Crystal & Symmetry & System & Method & Remark & Result \\
\hline
amorphous In-Ga oxide (In:Ga = 1:5) & - & O atom (bonded to 1 In and 2 Ga at 1.82 to 2.05 Å), defect-free, quenched sample 8 & r2SCAN & such values missed their lab check; a learned potential made the glass & ¹⁷O C_Q 4.57 MHz; quadrupole asymmetry parameter η 0.09 \\
PtAl2 & Fm-3m & free-standing 2.29 nm thick (110) film, 11 atomic layers & PBEsol on rescaled r2SCAN geometries & - & electronic density of states at the Fermi energy, N(E$_{F}$) 0.410 states/(eV atom) \\
SiH2Cl2 adsorbed on hydroxylated monoclinic ZrO2(001), with 7.5 bridging OH per nm² & - & coverage 0.93 per nm², intact & r2SCAN+rVV10 & partly dissociated, with a bond stretched by over 18% & surface deformation energy 1.23 eV; E$_{def}$(adsorbate) 2.86 eV; E$_{int}$ between the deformed adsorbate and surface -6.00 eV; non-local dispersion part of the adsorption energy -0.45 eV; adsorption-induced change in zero-point energy 0.05 eV; harmonic wavenumber of the highest-frequency adsorbate mode 2320 cm-1 \\
Ge(111), with one H on each top Ge atom & - & Cl atom (in ClMoO2; bonded to Mo) of the adsorbed product of the step Ge-H* + MoO2Cl2 → Ge-MoO2Cl* + HCl, coverage 0.80 per nm² & r2SCAN ΔSCF on r2SCAN+rVV10 geometries & not checked against measurements; the product may have lower forms & initial-state component of the Cl 2p3/2 binding energy shift with respect to Cl bound to Mo in gaseous MoO$_{2}$Cl$_{2}$ -0.66 eV \\
O vacancy with 2 N in place of 2 O beside it near the interface of orthorhombic Hf0.5Zr0.5O2(100) on amorphous Al2O3 & - & distance from interface 1 into the amorphous Al$_{2}$O$_{3}$: 0.7 Å & HISS & one site in one model; the glass itself may hold the carrier; the same calculation in HSE06 missed its lab check & trap energy above the o-Hf$_{0.5}$Zr$_{0.5}$O$_{2}$ valence band maximum, 0/-1 transition 6.17 eV; trap energy above the o-Hf$_{0.5}$Zr$_{0.5}$O$_{2}$ valence band maximum, -1/-2 transition 6.28 eV \\
thermal ALD of CoSi$_{2}$ on Si-terminated CoSi$_{2}$(111) using CoCl$_{2}$(TMEDA) followed by SiH$_{3}$Cl & - & doses: 10 Pa for 2 s then 100 Pa for 10 s, with 5 s purges, tmeda: tetramethylethylenediamine & a mean-field microkinetic model on RPBE//rev-vdW-DF2 (worse than guessing on published processes) & this model missed its lab check; growth from the precursor alone may be false; the precursor already loosens a ligand as it lands; the model has no sink for the precursor's carbon, so any that stays limits growth; some by-products' volatility is assumed; saturation is unsure, as dense layers rebuild the surface; self-limited growth, off the film's composition & net growth per cycle (GPC) of Co at 300 °C 0.51 atoms/nm²; net growth per cycle (GPC) of Si at 300 °C 0.51 atoms/nm²; net growth per cycle (GPC) of Co at 400 °C 0.52 atoms/nm²; net growth per cycle (GPC) of Si at 400 °C 0.52 atoms/nm² \\
AlH2(N(CH3)2) adsorbed on Al/Cu-terminated θ-CuAl2(101) & - & - & detailed balance with unit sticking on optB88-vdW//rev-vdW-DF2 & the same calculation in rev-vdW-DF2 missed its lab check on binding energies & common logarithm of the desorption rate coefficient k$_{des}$ in s⁻¹ at 200 °C -2.8; common logarithm of the desorption rate coefficient k$_{des}$ in s⁻¹ at 300 °C 0.8; common logarithm of the desorption rate coefficient k$_{des}$ in s⁻¹ at 400 °C 3.3 \\
N$_{2}$H$_{4}$* → NH$_{2}$NH* + H* on EtCp-precovered Ir(111) (1.9 EtCp/nm²) & - & 1.61 nm² surface supercell & rev-vdW-DF2 & not checked against measurements & ΔE of reaction with adsorbates at infinite separation -0.08 eV \\
gaseous ZnEtCl & - & name: chloro(ethyl)zinc & G0W0@ωB97X-D3(BJ)//ωB97X-D3(BJ) & - & BE of occupied level 1 (levels counted from the highest, degeneracies grouped) 10.3 eV \\
otherwise uncovered (110) surface of GaAs & - & reaction CH3* + H* → CH4(g) (recombinative desorption) at two bonded surface atoms (Ga-CH3 and Sb-H), surface cell area 1.35 nm² & RPBE//r2SCAN+rVV10 & not checked against measurements & net reaction energy to the desorbed, separated products -0.99 eV; reaction energy, final state = products on the surface before desorption -0.85 eV; desorption energy E$_{des}$ (gaseous product) -0.14 eV \\
C54 TiSi$_{2}$ with Mo substituted on Ti sites at the (131) twin boundary & - & solute coverage of one atom per 0.73 nm², a < b < c setting & RPBE & not checked against measurements & lowest segregation energy, referenced to a substitutional site in bulk TiSi$_{2}$ (negative values favour segregation) 0.07 eV \\
Zn2SnO4 (P4122) with Al on 6.25% of the Zn sites (1.5×10²¹ cm⁻³) & - & periodic array of neutral dopants, site beside 6 O, at the undoped r2SCAN lattice, site symmetry 2, no spin-orbit coupling & TASK on r2SCAN geometries & not checked against measurements & Ω$_{cell}$ × rms electron–dopant matrix element M$_{kk}$′ for k and k′ 0.81 Å⁻¹ apart at 1.69 eV from the band edge 13 eV Å³ \\
unsupported 6-cation-layer (001) slab cleaved from ferroelectric o-HfO$_{2}$ (Pca21) & - & polar axis c, 1×2 cell, with 2 × (OH⁻ added on the positive face and H⁺ added on the negative face), doped with 2 N for O and 1 O vacancy per 52 Å² cell, dopants in the outermost cation layer at the polarization's positive face & r2SCAN+rVV10 & not checked against measurements; includes a lasting rearrangement of the host & shortest N–vacancy distance d(N–V_O) 5.01 Å; shortest N–N distance 3.50 Å; shortest distance from O vacancy to N 3.99 Å; mean per-bond change in bond vector at large distances from the dopants 0.01 Å \\
amorphous 2:3:1 indium-gallium-zinc oxide & - & Zn atom (bonded to 5 O; 2.01 Å from the defect) at an O vacancy (charge +2; the missing O was bonded to 2 In, 1 Ga and 1 Zn; nearest metals In at 2.0 Å, Zn at 2.0 Å, In at 2.4 Å, Ga at 2.6 Å and Ga at 3.6 Å) & HSE06 on r2SCAN geometries & such values missed their lab check; a learned potential made the glass & C_Q(⁶⁷Zn) -17.1 MHz \\
bare NiAl(110) & - & C atom (in a molecule with no bond to the surface; bonded to 3 C and Pt) of intact adsorbed Pt(MeCp)Me3, coverage 1.08 per nm² & r2SCAN ΔSCF on r2SCAN+rVV10 geometries & not checked against measurements & initial-state part of the C 1s shift (relative to C bonded to 3 C and Pt in gaseous Pt(MeCp)Me3, after adding the adsorbate-free surface's work function) 0.71 eV \\
Ru(C2H5)Cp(CO)2 adsorbed on Ru(0001) precovered with 7.5 CO per nm² & - & 1.59 nm² surface supercell & rev-vdW-DF2 & - & q$_{ads}$ (Bader) -0.45 e; work function shift upon adsorption -0.89 eV; highest adsorbate normal-mode frequency (harmonic approximation) 3184 cm-1 \\
ordered Hf$_{0.5}$Zr$_{0.5}$O$_{2}$ & Pc & aluminum–tungsten defect pair (Al$_{Hf}$–W$_{Hf}$), polar orthorhombic phase, Hf and Zr in alternate (001) planes, charge -2, spin 3/2, about C1 symmetry, nucleus: Zr with 7 O at 2.04 to 2.24 Å, 3.39 Å from the atom with the most spin & HSE06 & - & Voronoi spin population of the atom 0.008 electrons; local s-channel spin population (PAW-sphere projection) 0.004 electrons; N$_{d}$↑ − N$_{d}$↓ in the atom's PAW sphere 0.006 electrons \\
4H-silicon carbide & - & boron–germanium defect pair (B$_{C}$–Ge$_{Si}$), 4H polytype, charge 0, spin 1/2, on the hexagonal site of Si and the quasi-cubic site of C, about C1 symmetry, nucleus: C with 4 Si at 1.89 to 1.90 Å, 3.04 Å from the atom with the most spin & HSE06 & - & smallest-magnitude principal value of the ¹³C hyperfine tensor 6.76 MHz; principal ¹³C hyperfine coupling constant of intermediate magnitude 6.93 MHz; largest-magnitude principal value of the ¹³C hyperfine tensor 42.0 MHz; part of the ¹³C hyperfine constant a$_{iso}$ due to core-electron spin polarization -13.2 MHz \\
F-43m GaAs containing 6.9×10²⁰ cm⁻³ of Ca_Ga defects (3.12% of Ga sites) & - & periodic dopants in charge state q = 0, undoped lattice parameters from r2SCAN, w/o SOC & TASK on r2SCAN geometries & not checked against measurements; the mass is rough, as the band is strongly mixed & relative band velocity at E$_{F}$ (doped/undoped, with the dopant-array band-folding correction) 0.73 \\
α-Al2O3 & R-3c & C on O's site next to a vacancy of O, net spin 1 μB at charge +1 and 0 μB at charge 0, in a metastable form at charge +1 & DD-r2SCAN & - & E(+/0) - E$_{VBM}$ 5.21 eV; E$_{CBM}$ - E(+/0) 4.94 eV \\
indium zinc oxide (amorphous, 1 In per 3 Zn) & - & Zn atom (with a share of the trapped electrons; neighbours O at 1.96 and 1.98 Å; nearest metal Zn at 2.53 Å; 1.5 Å from the defect) at an O vacancy (charge 0; the missing O was bonded to 4 Zn; nearest metals Zn at 1.2 Å, Zn at 1.5 Å, Zn at 2.6 Å, Zn at 3.0 Å and Zn at 3.0 Å) & r2SCAN & a learned potential made the glass; it may ionize in a larger cell; includes a lasting rearrangement of the glass & number of s electrons gained within the atom's sphere on introducing the defect 0.13 \\
H-occupied O vacancy in amorphous In-Ga oxide with In:Ga = 1:2 & - & - & HSE06 (relaxed in HSE06) & a learned potential made the glass; not checked against measurements; leaves out levels buried in the valence band; some of its traps are shallow in r2SCAN, and may ionise in a larger cell & standard deviation among sites of the filled Kohn-Sham defect level, charge state -1 0.30 eV \\
hexagonal germanium dioxide & - & gold at an interstitial site & r2SCAN & the spin is unsure; a lower state may be missing & unpaired electron count at charge +3 0.0; unpaired electron count at charge +2 1; unpaired electron count at charge +1 0.0; unpaired electron count at charge -1 0.0; local magnetic moment on the Au atom in charge state +2, within its PAW sphere 0.54 μ_B \\
perovskite BaTiO$_{3}$ with 2 Ba replaced by Pb in a supercell of 8 formula units & - & single SQS realization, lattice and atoms fully relaxed at zero pressure, Cm, axes a$_{pc}$ ≤ b$_{pc}$ ≤ c$_{pc}$ & LDA & not checked against measurements; includes local shifts around the defects & average polar displacement of Ti along a 0.048 Å; average b-axis polar displacement of titanium atoms 0.048 Å; average c-axis polar displacement of titanium atoms 0.133 Å \\